compound, space group, system, theory, remark, result
InSc5N6, P2/m, "S_N center (site 3 of 4), 1 out of 12", WC, -, theoretical widest gap in the density of states around EF 0.434 eV; theoretical E_LUMO − E_HOMO 0.000 eV
Zn5CdS6, P3m1, -, HSE, -, theoretical widest gap in the density of states around EF 2.663 eV; theoretical E_LUMO − E_HOMO 2.663 eV
TaSi3C4, P3m1, -, AM05, -, DOS within ~0.4 eV of EF 0.283 states/eV per atom
TiGa3, Pm-3m, "neutral Ga-on-Ti antisite, 32-atom cell, Ga-rich", GGA-PBEsol, doubtful, formation energy E_f 0.46 eV
Cd2HgS2Se, P3m1, "(11-20) surface, 6.4 Å film", MS2, doubtful: it includes the strain energy of another functional's geometry, surface energy σ 0.34 J m⁻²
SnInLa4Ge4, P4/m, "v_Ge^0 center, 30-atom host supercell", optB88-vdW, -, DOS within ~0.4 eV of EF 0.485 states/eV per atom
Ga2AlIn2As5, P1, -, PBE+D3(BJ), -, me* 0.03 mₑ
CaBAs, C2/m, -, GGA-PBEsol, -, V/N 20.5 Å^3/atom